DFT results

AuCs7ORb2 (space group Cmcm), wavelength: 633, thickness: 10 / r2SCAN, for the best-conducting or the mean polarisation / energy of the lowest-lying plasmon mode for the most conducting or the mean polarization: 2.00 eV
tantalum triselenide (TaSe3) (space group P21/m) / r2SCAN, for the best-conducting or the mean polarisation (remark: above a zero of ε1 at 0.84 eV that is too damped to count) / energy of the lowest-lying plasmon mode for the most conducting or the mean polarization: 21.24 eV
NdNi2Sb2 (space group I4/mmm) / r2SCAN, for the best-conducting or the mean polarisation (remark: above a zero of ε1 at 2.49 eV that is too damped to count) / energy of the lowest-lying plasmon mode for the most conducting or the mean polarization: 15.51 eV
LiSe2Zr (space group I41/amd) / r2SCAN, for the best-conducting or the mean polarisation / energy of the lowest-lying plasmon mode for the most conducting or the mean polarization: 1.59 eV
Bi4Li3MgSn4Y4 (space group P-4m2) / r2SCAN+rVV10, for the best-conducting or the mean polarisation (remark: above a zero of ε1 at 1.75 eV that is too damped to count) / energy of the lowest-lying plasmon mode for the most conducting or the mean polarization: 13.79 eV
Ti10O13N3 (space group Cmcm) / r2SCAN, for the best-conducting or the mean polarisation (remark: above a zero of ε1 at 1.65 eV that is too damped to count) / energy of the lowest-lying plasmon mode for the most conducting or the mean polarization: 11.92 eV
SrNi12B6 (space group R-3m) / r2SCAN, for the best-conducting or the mean polarisation (remark: above a zero of ε1 at 3.72 eV that is too damped to count) / energy of the lowest-lying plasmon mode for the most conducting or the mean polarization: 16.87 eV
anti-ThCr2Si2-type BiLa2O2 / r2SCAN, for the best-conducting or the mean polarisation / energy of the lowest-lying plasmon mode for the most conducting or the mean polarization: 2.04 eV
N22Nb3Si8Ti2W5 (space group P-6m2) / r2SCAN, for the best-conducting or the mean polarisation (remark: above a zero of ε1 at 0.53 eV that is too damped to count) / energy of the lowest-lying plasmon mode for the most conducting or the mean polarization: 16.76 eV
Rb4K2O (space group I4/mmm) / r2SCAN, for the best-conducting or the mean polarisation / energy of the lowest-lying plasmon mode for the most conducting or the mean polarization: 2.82 eV
La8Mg2P3S6 (space group R-3m), wavelength: 555, thickness: 200 / PBEsol, for the best-conducting or the mean polarisation / energy of the lowest-lying plasmon mode for the most conducting or the mean polarization: 1.74 eV
CrSi2-type Al2W / r2SCAN, for the best-conducting or the mean polarisation (remark: above a zero of ε1 at 0.56 eV that is too damped to count) / energy of the lowest-lying plasmon mode for the most conducting or the mean polarization: 19.50 eV
Cs5ORb (space group Immm) / r2SCAN, for the best-conducting or the mean polarisation / energy of the lowest-lying plasmon mode for the most conducting or the mean polarization: 2.40 eV
La2NiTe6 (space group Amm2), wavelength: 633, thickness: 10 / r2SCAN, for the best-conducting or the mean polarisation (remark: above a zero of ε1 at 2.24 eV that is too damped to count) / energy of the lowest-lying plasmon mode for the most conducting or the mean polarization: 15.61 eV
FeO6Sr2Ti (space group Fm-3m) / r2SCAN, for the best-conducting or the mean polarisation / energy of the lowest-lying plasmon mode for the most conducting or the mean polarization: 1.27 eV
CuSe2Zn (space group R3m) / r2SCAN, for the best-conducting or the mean polarisation / energy of the lowest-lying plasmon mode for the most conducting or the mean polarization: 1.95 eV